* HfTiC (R3m, No. 160), (11-20) face, film thickness 7.9 Å: vdW-DF-C09 surface energy 3.3 J/m2
* AuCu3-type YIn3 (Pm-3m, No. 221), (111) face, film thickness 10.7 Å: r2SCAN meta-GGA E_vac − E_F 4.0 eV